chalcopyrite-ordered In₀.₅Ga₀.₅As, temperature: 300, bands: hse06, doping: 19 | r2SCAN's bands fitted to HSE06's (with spin-orbit coupling) | band gap (+) or band overlap (−) of the band structure used, in HSE06 with SOC: 0.72 eV